First-principles data

Y2Zn2Cu (space group C2/m, no. 12) by HISS => volume 21.1 Å^3/atom
InGa2Se4 (space group P-42m, no. 111), +1.2% biaxial strain in the (100) plane by GGA-PBEsol => mean density of states in a window of roughly ±0.2 eV centred on EF 0.351 states/eV per atom, E_strain 0.169 meV/atom, mean in-plane stress σ∥ (positive = tensile) 0.090 GPa
InBi (space group P4/nmm, no. 129), -3.6% biaxial strain in the (100) plane by sX-LDA => calculated Eg 0.00 eV
MgGeF6 (space group P-31c), on the lattice of MgTiF6 by HSE06 hybrid DFT => calculated minimum direct band gap 8.264 eV, median optical transition energy 17.66 eV